DFT results

MgZnO2 (Pmc21) with Si on 12.5% of the Zn sites (2.6×10²¹ cm⁻³), ordered alloy, periodic array of neutral dopants, at the undoped r2SCAN lattice, site symmetry m, no spin-orbit coupling
functional: LAK on r²SCAN geometries
remark: not checked against measurements; the host is distorted throughout the cell; one dopant per cell can't show mixed charge states
no. of free carriers per dopant (host conduction or valence band): 0.00

hexagonal AlN (P63mc) with Ga substituting for 2.78% of the Al atoms (1.3×10²¹ cm⁻³), neutral dopants on a regular lattice, r2SCAN cell of the dopant-free crystal, SOC off
functional: TASK on r²SCAN geometries
remark: not checked against measurements
no. of free carriers per dopant (host conduction or valence band): 0.00

Fd-3m diamond containing 5.5×10²¹ cm⁻³ of substitutional Si (3.12% of all C sites), neutral dopants on a regular lattice, r2SCAN cell of the dopant-free crystal, SOC off
functional: TASK on r²SCAN geometries
remark: not checked against measurements
no. of free carriers per dopant (host conduction or valence band): 0.00

B-doped In2O3 (Ia-3, 9.5×10²⁰ cm⁻³, 3.12% of In sites substituted), periodic supercell, dopant charge state q = 0, site next to 6 O, undoped r2SCAN cell parameters, site point group 1, SOC not included
functional: r²SCAN
remark: not checked against measurements; another form is close in energy, and other methods may prefer it
no. of free carriers per dopant (host conduction or valence band): 0.00

2H-phase MoS2 (P63/mmc) with 4.17% W-for-Mo substitution (dopant concentration 7.7×10²⁰ cm⁻³), layered bulk, neutral dopants in a periodic supercell, undoped r2SCAN+rVV10 lattice parameters, without SOC
functional: r²SCAN on r²SCAN+rVV10 geometries
remark: not checked against measurements
no. of free carriers per dopant (host conduction or valence band): 0.00

2H-phase WS2 (P63/mmc) with 4.17% Mo-for-W substitution (dopant concentration 7.7×10²⁰ cm⁻³), layered bulk, neutral dopants in a periodic supercell, undoped r2SCAN+rVV10 lattice parameters, without SOC
functional: TASK on r²SCAN+rVV10 geometries
remark: not checked against measurements
no. of free carriers per dopant (host conduction or valence band): 0.00

Zn2SnO4 (P4122) with 12.5% Ce substitution for Sn (1.5×10²¹ cm⁻³), neutral dopants on a regular lattice, r2SCAN cell of the dopant-free crystal, SOC off
functional: HSE06 on r²SCAN geometries
remark: not checked against measurements
no. of free carriers per dopant (host conduction or valence band): 0.00
calculated EC − EV of the undoped host: 3.226 eV
calculated bandgap from the top of the filled bands to the bottom of the empty bands in the doped cell, on the sampled k-mesh: 3.381 eV

cubic SrTiO3 (Pm-3m) containing 1.0×10²¹ cm⁻³ substitutional Sn on Ti sites (6.25% site fraction), neutral dopants on a regular lattice, r2SCAN cell of the dopant-free crystal, SOC off
functional: LAK on r²SCAN geometries
remark: not checked against measurements; forms that distort the whole host were lower
no. of free carriers per dopant (host conduction or valence band): 0.00

phosphorus-doped GaSb (F-43m) with a dopant concentration of 5.5×10²⁰ atoms/cm³ (3.12% of the antimony replaced), neutral dopants in a periodic supercell, lattice constants fixed at the undoped r2SCAN+rVV10 values, without SOC
functional: LAK on r²SCAN geometries
remark: not checked against measurements
no. of free carriers per dopant (host conduction or valence band): 0.00

hexagonal AlN (P63mc) with Sn substituting for 2.78% of the Al atoms (1.3×10²¹ cm⁻³), neutral dopants on a regular lattice, r2SCAN cell of the dopant-free crystal, SOC off
functional: r²SCAN
remark: not checked against measurements; one dopant per cell can't show mixed charge states
no. of free carriers per dopant (host conduction or valence band): 0.00

Mn-doped 4H-SiC (P6₃mc, 3.0×10²¹ cm⁻³, 6.25% of Si sites substituted), dopants: neutral and periodic, site: quasi-cubic, neighbors: 4 C, lattice: undoped r2SCAN, site symmetry: 3m, SOC: off
functional: LAK on r²SCAN geometries
remark: not checked against measurements; another form is close in energy, and other methods may prefer it; one dopant per cell can't show mixed charge states
no. of free carriers per dopant (host conduction or valence band): 0.00

Zn2SnO4 (P4122) doped with Hf on 6.25% of the Sn sites (7.7×10²⁰ cm⁻³), neutral dopants on a regular lattice, r2SCAN cell of the dopant-free crystal, SOC off
functional: r²SCAN
remark: not checked against measurements
no. of free carriers per dopant (host conduction or valence band): 0.00

AlN (P63mc) with Bi on 2.78% of the N sites (1.3×10²¹ cm⁻³), periodic array of neutral dopants, at the undoped r2SCAN lattice, no spin-orbit coupling
functional: HSE06 on r²SCAN geometries
remark: not checked against measurements
no. of free carriers per dopant (host conduction or valence band): 0.00
calculated EC − EV of the undoped host: 5.582 eV

fluorine-doped 2H-WS2 (P63/mmc) at a doping concentration of 2.3×10²¹ cm⁻³ (6.25% of S sites), layered bulk, q = 0 dopants in a periodic supercell, cell fixed at the host r2SCAN+rVV10 lattice, dopant site m, spin-orbit coupling not included
functional: LAK on r²SCAN+rVV10 geometries
remark: not checked against measurements; another form is close in energy, and other methods may prefer it; one dopant per cell can't show mixed charge states
no. of free carriers per dopant (host conduction or valence band): 0.00

boron-doped GaAs (F-43m) with a dopant concentration of 3.4×10²⁰ atoms/cm³ (1.56% of the gallium replaced), neutral dopants on a regular lattice, r2SCAN cell of the dopant-free crystal, SOC off
functional: LAK on r²SCAN geometries
remark: not checked against measurements
no. of free carriers per dopant (host conduction or valence band): 0.00

S-doped 4H-SiC (P6₃mc, 3.0×10²¹ cm⁻³, 6.25% of Si sites substituted), periodic neutral impurity centers of C1h symmetry, pseudo-cubic site with a first shell of 4 C, pristine r2SCAN lattice vectors, non-SOC calculation
functional: HSE06 on r²SCAN geometries
remark: not checked against measurements; one dopant per cell can't show mixed charge states
no. of free carriers per dopant (host conduction or valence band): 0.00